TaW₂Al₆ in C222, orthorhombic by HSE -> electronic density of states near the Fermi level (within about 0.2 eV) 0.459 states/eV per atom
ordered Nb₃Al₀.₅Ga₀.₅ in Pm-3, cubic by GGA-PBEsol -> electronic density of states near the Fermi level (within about 0.2 eV) 1.392 states/eV per atom
Pu₂SOBr₂ in P-4m2, tetragonal by GGA-PBEsol (remark: doubtful) -> electronic density of states near the Fermi level (within about 0.2 eV) 1.725 states/eV per atom, spin polarization ratio near the Fermi energy 100 %, largest on-site spin moment 4.750 Bohr magnetons
Ir₇Al₃ in C2/m, monoclinic by r²SCAN -> electronic density of states near the Fermi level (within about 0.2 eV) 0.467 states/eV per atom
Ti₅TaSiC₃ in P3m1, trigonal by r²SCAN -> electronic density of states near the Fermi level (within about 0.2 eV) 0.643 states/eV per atom
ScFe₅ in P6/mmm, hexagonal, +4.5% shear strain between [1-100] and [11-20] by MS-B86bl -> electronic density of states near the Fermi level (within about 0.2 eV) 0.869 states/eV per atom, spin polarization ratio near the Fermi energy 0.38 %, largest on-site spin moment 2.474 Bohr magnetons
CaPt₂Au₄ in I4/mmm, tetragonal, -2.4% uniaxial strain along [110] by r²SCAN -> electronic density of states near the Fermi level (within about 0.2 eV) 0.365 states/eV per atom, E_strained − E_unstrained 5.496 meV/atom, applied uniaxial stress (σ > 0 for tension) -4.199 GPa
Co5Ni3 in Cmmm by MN15-L -> electronic density of states near the Fermi level (within about 0.2 eV) 0.896 states/eV per atom, spin polarization ratio near the Fermi energy -73.23 %, largest on-site spin moment 2.066 Bohr magnetons
Rh₄NiCu₅ in P3m1, trigonal by HSE -> electronic density of states near the Fermi level (within about 0.2 eV) 0.413 states/eV per atom, spin polarization ratio near the Fermi energy -10.29 %, largest on-site spin moment 1.185 Bohr magnetons
β-molybdenum monoboride by MVS (remark: doubtful: the k-mesh, or the interpolation on it, may be too coarse) -> electronic density of states near the Fermi level (within about 0.2 eV) 0.447 states/eV per atom, mean Fermi velocity ⟨vF⟩ 5.822 10⁵ m/s
MnGa2 in P4/mmm by LDA -> electronic density of states near the Fermi level (within about 0.2 eV) 0.586 states/eV per atom, mean Fermi velocity ⟨vF⟩ 3.444 10⁵ m/s, spin polarization ratio near the Fermi energy 16.21 %, largest on-site spin moment 1.035 Bohr magnetons
Mn₃Si (trimanganese silicide) in P6₃/mmc, hexagonal, spins parallel by HSE -> electronic density of states near the Fermi level (within about 0.2 eV) 0.291 states/eV per atom, spin polarization ratio near the Fermi energy -5.42 %, largest on-site spin moment 3.204 Bohr magnetons; vs lab value: Mn3Si (Heusler type, Fm-3m): ordered moment 0.2 μB (for Mn, Mn II site, approximate)
ZrVW in Imma, orthorhombic, +1.2% uniaxial strain along [001] by GGA-PBEsol -> electronic density of states near the Fermi level (within about 0.2 eV) 1.166 states/eV per atom, E_strained − E_unstrained 0.915 meV/atom, applied uniaxial stress (σ > 0 for tension) 1.534 GPa
TiAuAg in I4mm, tetragonal, on the lattice of ScAuAg by r²SCAN -> electronic density of states near the Fermi level (within about 0.2 eV) 0.560 states/eV per atom, mean Fermi velocity ⟨vF⟩ 3.275 10⁵ m/s, spin polarization ratio near the Fermi energy 37.77 %, single-crystal elastic constant C11 89.62 GPa, single-crystal elastic constant C12 97.79 GPa, single-crystal elastic constant C13 58.88 GPa
Ti₃Ag₃Pd₂ in R-3m, rhombohedral by GGA-PBEsol -> electronic density of states near the Fermi level (within about 0.2 eV) 1.145 states/eV per atom, spin polarization ratio near the Fermi energy -0.19 %, largest on-site spin moment 0.081 Bohr magnetons
Au₃AgIn₂ in P3m1, trigonal by GGA-PBEsol -> electronic density of states near the Fermi level (within about 0.2 eV) 0.320 states/eV per atom